Calculated properties

Task: estimate the GGA-PBEsol result for trigonal GaBPSb (P3m1) (remark: doubtful).
Answer: εs 12.3

Q: What does GGA-PBEsol give for trigonal ScInN2 (P3m1)?
A: The εs is 13.1.

Q: What does GGA-PBEsol give for hexagonal SnKP (P63mc) (remark: doubtful)?
A: The εs is 12.1.

Q: What does GGA-PBEsol give for monoclinic LuY2Na3S6 (C2/m)?
A: The εs is 13.2.

Q: What does GGA-PBEsol give for GaP?
A: The εs is 12.6.
As measured, it has a static permittivity of 11.1 (zincblende, 298 K).

Task: estimate the GGA-PBEsol result for Li4SeS (R-3m) (1 + 1 superlattice).
Answer: εs 7.7

Q: What does GGA-PBEsol give for rhombohedral In2ScYN4 (R3m)?
A: The εs is 43.9.

Task: estimate the GGA-PBEsol result for tetragonal ZnCd2SeTe2 (I-4m2) (remark: doubtful).
Answer: εs 12.6

Task: estimate the GGA-PBEsol result for trigonal Mg2CaSbAs (P-3m1) (periodic 2/2 multilayer) (remark: doubtful).
Answer: εs 16.6

Q: What does GGA-PBEsol give for ScGaAl2N4 (P-42m)?
A: The εs is 10.5.

Task: estimate the GGA-PBEsol result for orthorhombic AlIn2ScN4 (Cmmm) (remark: doubtful).
Answer: εs 83.0

Task: estimate the GGA-PBE result for cubic Li8Se3O (Pm-3m).
Answer: εs 25.8

Task: estimate the DFT-LDA result for LiI (P63mc).
Answer: εs 4.9
Experiment gives LiI (Fm-3m) a static permittivity of 16.85.